DFT results

| Compound | Space group | System | Method | Closest silver–selenium distance, charge state -1 [angstrom] |
|---|---|---|---|---|
| tetragonal MgZnSe₂ | P4̄m2 | Ag interstitial, an ordered alloy | r2SCAN+rVV10 | 2.52 |